compound	symmetry	case	measured	method	remark	result
F6 Ga1 Na1 Sr1	P312	-	-	HSE06 hybrid DFT	-	volume per atom 15 Å^3/atom
Mg2 S1 Te4 Zn3	R3m	under biaxial strain of +1% in the (11-20) plane	-	DFT (PBEsol)	doubtful	average high-frequency dielectric constant 7.337; direction-averaged n(0) 2.709
trigonal lithium niobate	-	under biaxial strain of -0.5% in the (11-20) plane	unstrained LiNbO3 (R3c): optical gap 3.78 eV	DFT-LDA	-	calculated bandgap 3.6 eV
Bi3 Pt4 Sb1 Sc4	P-43m	-	-	PET-OMAD-S (machine-learned potential)	-	G_VRH 49.32 GPa; VRH Young's modulus 128.2 GPa; highest Γ-point phonon frequency of the simulation cell 232.6 1/cm; energy of mixing ΔE_mix (reference states: ScPtSb and ScPtBi, both in space group F-43m) 1.138 meV atom⁻¹; Poisson's ratio (Hill) 0.300; isotropic aggregate VP 3.997 km/s